Computed values

HSE06+D3(BJ) predicts that S at the O site near the interface of a-HfO2 on ML MoS2 (a-HfO2 side, 0.9 Å from interface 2, site with 3 Hf nearest neighbors) (remark: one site in one model; shallow levels aren't counted; a nearby site is lower; a lower state of another sort isn't counted; includes a wider rearrangement of the stack; a more oxidized form may be more stable) has a lowest-energy charge state when the Fermi level lies at the monolayer MoS2 valence-band edge of 6 e and a thermodynamically stable charge state q at EF = Ec of monolayer MoS2 of 0.00 e.